When H trapped at a vacancy of Si in WSi2 [I4/mmm] (H next to 1 W and 4 Si) is calculated with DFT-r2SCAN, the H vibrational energy ħω (lowest of three modes, frozen host lattice) is 45 meV, the ħω_2 of H in the frozen host (ω_1 ≤ ω_2 ≤ ω_3) is 45 meV and the highest vibrational mode energy ħω of H (host atoms fixed) is 221 meV.